When a Ba4InO(001) slab (I4_1/a) (9.0 Å thick film) is calculated with r²SCAN+rVV10, the work function is 2.1 eV.
We ran GGA-PBEsol on a Ba2Ga2SrZn2(11-20) slab (R-3m) (6.7 Å thick film) and found that its work function is 2.9 eV.
We ran HSE on the (100) surface of Co3B (Pnma) (10.2 Å film) and found that its work function is 4.1 eV.
When an AgCaGeNi(100) slab (P4/nmm) (7.9 Å thick film) is calculated with MS-B86bl, the work function is 3.1 eV.
When an AlLi2Pt(110) slab (F-43m) (10.6 Å thick film) is calculated with GGA-PBEsol, the work function is 3.8 eV.
When a Cu7Rh3(110) slab (C2/m) (14.1 Å thick film) is calculated with r²SCAN, the work function is 4.7 eV.
When a (11-20) film of PdSnSe2 (about 8 Å thick (on the ordered crystal's own axes)) is calculated with GGA-PBEsol, the work function is 4.5 eV.
When a CCrMoN(11-20) slab (P3m1) (4.2 Å thick film) is calculated with DFT-LDA, the work function is 4.7 eV.
When an AlCrFeW(110) slab (F-43m) (4.1 Å thick film) is calculated with HSE (remark: doubtful), the work function is 4.9 eV.
We ran r²SCAN on a CaLa2Zn(110) slab (P4mm) (5.2 Å thick film) and found that its work function is 2.8 eV.
We ran GGA-PBEsol on a (110) surface slab of AlCo2Mn (thickness ~10 Å, Si replacing the outermost Al atoms) and found that its work function is 4.8 eV.
We ran r²SCAN on an Al3Fe2Ir(110) slab (P4/mmm) (8.2 Å thick film) (remark: doubtful) and found that its work function is 4.7 eV.
When a (100) surface slab of Ag3Pd (~12 Å thick ({0001} of the parent hexagonal lattice), outermost Ag replaced by Au) is calculated with GGA-PBEsol, the work function is 5.2 eV.
We ran GGA-PBEsol on an Ir3Ti4(010) slab (P-1) (11.5 Å thick film) and found that its work function is 4.2 eV.
We ran MVS on a (110) surface slab of Pd2SnTi (thickness ~9 Å, Pt replacing the outermost Pd atoms) and found that its work function is 4.4 eV.
When a Cu2IrNi(110) slab (P4mm) (3.7 Å thick film) is calculated with HSE12s (remark: doubtful), the work function is 4.8 eV.
We ran r²SCAN on the (110) surface of LaAuCuGa2 (P4/nmm) (6.5 Å film) and found that its work function is 3.8 eV.
When an In5Pt(100) slab (P2_1/m) (8.3 Å thick film) is calculated with BEEF-vdW, the work function is 4.2 eV.
We ran r²SCAN+rVV10 on an Al5CoCuPt(110) slab (P4mm) (8.0 Å thick film) and found that its work function is 4.8 eV.
When an AgAuZr4(110) slab (P4/mmm) (6.9 Å thick film) is calculated with HSE, the work function is 3.7 eV.
When the (010) surface of RbO2 (C2/c) (9.0 Å film) is calculated with r²SCAN+D3(BJ), the work function is 3.8 eV.
We ran r²SCAN+D3(BJ)-ATM+SOC on an As2Au4Ba(100) slab (C2/m) (4.0 Å thick film) and found that its work function is 3.9 eV.
When a (11-20) film of PdSe2 (about 8 Å thick, with Mo for the outermost Pd) is calculated with r²SCAN, the work function is 5.4 eV.
We ran HSE12s on the (010) surface of YNiZn3 (P21/m) (8.0 Å film) and found that its work function is 3.7 eV.
We ran r²SCAN+SOC on a D019 AlLa3(0001) slab (8.1 Å thick film) and found that its work function is 3.2 eV.
When an AlBaGa(11-20) slab (P-6m2) (17.7 Å thick film) is calculated with PBEsol+D3(BJ), the work function is 3.1 eV.
When a (11-20) surface slab of BaGa2LaPd2 (thickness ~9 Å, Al replacing the outermost Ga atoms) is calculated with WC, the work function is 2.5 eV.
When a RhSn4(110) slab (I4_1/acd) (6.6 Å thick film) is calculated with HSE, the work function is 4.4 eV.
We ran HSE12s on a Ge4NiPd2(11-20) slab (R-3m) (5.8 Å thick film) and found that its work function is 4.8 eV.
When an AsSc2(001) slab (P4/nmm) (14.8 Å thick film) is calculated with HISS+SOC, the work function is 2.4 eV.
When a (001) surface slab of AlPd2 (thickness ~15 Å, Ag replacing the outermost Pd atoms) is calculated with vdW-DF3-opt1, the work function is 4.6 eV.
We ran r²SCAN on an ordered InP0.5Sb0.5(010) slab (P2_1/m) (11.0 Å thick film) and found that its work function is 4.3 eV.